WPtNi2 (space group I-4m2), (100) surface, 3.6 Å film | vdW-DF-C09 (remark: doubtful: it includes the strain energy of another functional's geometry) | surface energy: 3.3 J/m²
rhombohedral Al3NiHf2 (space group R-3m), neutral V(Hf) defect, supercell of 24 atoms | r²SCAN | density of states within about 0.4 eV of the Fermi level: 0.650 states/eV per atom
triclinic V3S5 (space group P1), neutral v(S) defect (site 6 of 10), supercell of 32 atoms | r²SCAN (remark: doubtful) | density of states within about 0.4 eV of the Fermi level: 0.399 states/eV per atom | spin polarisation near the Fermi level: 20.86 % | net spin moment of the cell: 10.05 μB | largest spin moment on one atom: 2.051 μB
Al3Mn4, film, in (001) orientation,, around 10 Å thick, {100} surface in the parent cubic setting, substitutional Cd on the outermost Al sites | PBEsol | net magnetic moment: 0.1 μB per atom
Zr2Pt2AlBi (space group I-42d) | r²SCAN | formation energy: -1.0 eV per atom
cubic CoRhV6 (space group Pm-3), neutral v(Co) defect, vs. pure elements, 32 atoms/cell | MACE-MPA-0 (machine-learned potential) | formation energy: 3.1 eV
triclinic Sn2Si5 (space group P1), Ge(Si) defect (site 7 of 10), site fraction 1/20 | HSE06 | substitution energy: 0.0 eV
tetragonal Al2Ta2Hf(100) slab (space group P4/mbm), 10.7 Å thick layer | r²SCAN+SOC | work function: 4.1 eV
trigonal Ga2Cu2MgSr (space group P-3m1) | HSE06 | calculated band gap: 0.0 eV
hexagonal CdLiBO3, In(Cd) defect, site fraction 1/6 | HSE06 (remark: doubtful: it includes the strain energy of another functional's geometry) | substitution energy: 1.0 eV
orthorhombic V2Pb3BaO8 (space group Amm2) | r²SCAN | volume: 14 Å³ per atom
tetragonal Sn8IrCa2 (space group P4/mmm), Sr(Ca) defect, site fraction 1/8 | HSE06 | substitution energy: -0.1 eV
hexagonal Ni6LaGe4 (space group P-6m2), In(Ge) defect (9-fold site), site fraction 1/12 | r²SCAN | substitution energy: 1.0 eV
Nb2C (space group Pnma), (010) surface, 9.2 Å film | SCAN+rVV10 | density of states within about 0.2 eV of the Fermi level: 0.520 states/eV per atom
tetragonal AuPd4Ba2Ge3 (space group P-4m2), neutral Pd(Ge) defect (4-fold site), vs. pure elements, 30 atoms/cell | PBEsol | formation energy: 0.2 eV
orthorhombic SnAuBa (space group Imm2), neutral V(Au) defect, vs. pure elements, 24 atoms/cell | PBEsol | formation energy: 1.4 eV
monoclinic ordered AlP0.4As0.6(100) slab (space group C2), 17.7 Å thick layer | PBEsol | surface energy: 1.5 J/m²
YPd2Si (space group Pnma), (100) surface, 3.6 Å film | PBEsol | work function: 4.1 eV
hexagonal TaTi6SiC4 (space group P-6m2), neutral V(C) defect (site 1 of 2), supercell of 48 atoms | r²SCAN+SOC | density of states within about 0.4 eV of the Fermi level: 0.485 states/eV per atom
MnTeMoO6, neutral V(Mo) defect in a sheet, supercell of 36 atoms | HISS (remark: doubtful) | ionization potential: 7.9 eV
rhombohedral Sn2AgSb(11-20) slab (space group R-3m), 6.3 Å thick layer | SCAN+rVV10 (remark: doubtful) | density of states within about 0.2 eV of the Fermi level: 0.505 states/eV per atom
orthorhombic AgPt5Ca6(010) slab (space group Cmmm), 7.3 Å thick layer | HSE06 (remark: doubtful: it includes the strain energy of another functional's geometry) | surface energy: 0.8 J/m²
monoclinic AuSb2S2 (space group P2_1/m), two-dimensional crystal, 2 monolayers | HISS (remark: doubtful) | work function: 5.5 eV
V3W3Mo2 (space group Immm), (100) surface, 6.1 Å film | r²SCAN+rVV10+SOC (remark: doubtful: the cells may differ in a second way, such as a distortion that only some of them made, so their differences needn't come from the stated change) | density of states within about 0.2 eV of the Fermi level: 0.940 states/eV per atom
BaSiGe (space group Amm2) | PET-OMAD-S (machine-learned potential) | energy of mixing from BaSi2 and BaGe2 in the P6/mmm structure: 20.00 meV/atom
triclinic SnSbTe3 (space group P-1), neutral Sb(Sn) defect, supercell of 30 atoms | LDA | density of states within about 0.4 eV of the Fermi level: 0.416 states/eV per atom
orthorhombic Mo2WGe6(010) slab (space group Immm), 8.2 Å thick layer | HSEsol | density of states within about 0.2 eV of the Fermi level: 0.429 states/eV per atom
η-carbide-type Ni2Ti4O, Mn(Ti) defect (16-fold site), site fraction 1/16 | PBEsol | density of states within about 0.4 eV of the Fermi level: 1.044 states/eV per atom | spin polarisation near the Fermi level: -5.86 % | net spin moment of the cell: 1.919 μB | largest spin moment on one atom: 3.053 μB
orthorhombic PdZrSb (space group Pnma) | r²SCAN+SOC (remark: doubtful: it includes the strain energy of another functional's geometry) | formation energy: -0.8 eV per atom
RbK2NbO4 (space group I-42m), (100) surface, 11.8 Å film | PBEsol | surface energy: 0.3 J/m²
tetragonal ordered TiMnRhGa0.5Al0.5 (space group P-4m2), neutral V(Ga) defect, vs. pure elements, 32 atoms/cell | r²SCAN (remark: doubtful: the cells may be in different spin or electronic states, so their differences needn't come from the stated change) | formation energy: 1.1 eV
Bi2Si3O9 (space group P63/m), Mn substituting for Si, 1 in 6 | r²SCAN | net spin moment of the cell: 3 μB | largest spin moment on one atom: 2.401 μB